Simulation summary

We ran revTPSS on Ca2UP2O10 (space group C2/m, monoclinic) (remark: doubtful: it includes the strain energy of another functional's geometry) and found that its ΔHf is -2.76 eV per atom.